DFT results

Crystal; Space group; Case; Theory; Calculated band gap Eg [eV]
silver tetracyanoborate; No. 215; at 6 GPa; HSE06; 5.80
CaMn2O3; Cmmm; -; LDA; 0.00